Simulation summary

1. Ag4Nb3O10Sr2 (P-42m, tetragonal): r2SCAN+rVV10 ρ 6.27 g/cm³, E_coh 5.82 eV/atom, DOS at the Fermi level 0.08 per eV per atom
2. Ir6RuV (P4332, cubic): r2SCAN, from the optical spectrum Drude plasma frequency 4.27 eV
3. TiVCo2Sb2 (I-42d): r²SCAN ρ 7.70 g/cm³, decomposition energy ΔE_d (compound minus competing phases) 36 meV/atom, E_coh 4.39 eV/atom, DOS at the Fermi level 0.26 per eV per atom
4. Ta2NbN4 (I4/mmm): r2SCAN+rVV10, for the best-conducting or the mean polarisation (remark: above a zero of ε1 at 2.63 eV that is too damped to count) lowest plasmon energy (best-conducting or mean polarization) 15.48 eV
5. Au5Cs2In8 (P3m1, trigonal), pair: Au In: a learned potential minimum MLIP antisite pair formation energy (cells relaxed with the MLIP, not with DFT) 0.70 eV, ΔE of the lowest-energy other atomic arrangement vs. the reference crystal by machine-learning force field (minimal cells, or any cell if clearly more stable than the reference, MLFF-relaxed and not DFT-relaxed) 61 meV/atom
6. full-Heusler Co2FeGa: r2SCAN, from the optical spectrum Drude plasma frequency 5.96 eV
7. YScN2 (R-3m): r²SCAN ρ 5.17 g/cm³, decomposition energy ΔE_d (compound minus competing phases) 59 meV/atom, E_coh 6.44 eV/atom
8. Al4Ca3Mg2P2Si4 (C2/m, monoclinic): r²SCAN bulk modulus B_0 65 GPa
9. AlGe4Mo3Si (C2, monoclinic): r2SCAN, with independent particles k_film(365 nm) 2.50, film refractive index at 365 nm 3.95
10. BeCu2Se4Ti (I-4, tetragonal), temperature: 300: Boltzmann equation in PET-MAD, on a structure that the potential relaxed and DFT didn't proportion of lattice thermal conductivity due to interband phonon tunnelling at 300 K (Boltzmann transport, machine-learned interatomic potential) 2.71 %, fractional four-phonon scattering rate Γ_4/Γ_tot of heat-carrying phonons at 300 K from the Boltzmann transport equation (BTE) using an ML interatomic potential 18.8 %, mean free path above which phonons carry half of the heat at 300 K (Boltzmann transport, machine-learned potential) 74.9 nm, a-axis lattice thermal conductivity at 300 K (BTE, machine-learned potential) 3.11 W/(m·K), κ_ph,b (300 K, MLIP + BTE) 3.11 W/(m·K), κ_L,c(300 K) from MLIP + phonon BTE 3.39 W/(m·K)
11. GeHf2O6 (P42/mnm, tetragonal): HSE atomic volume 11 A^3/atom
12. Ga11Ge12Sr4 (Pm-3n, cubic): r²SCAN magnetic moment 0.0 μB per atom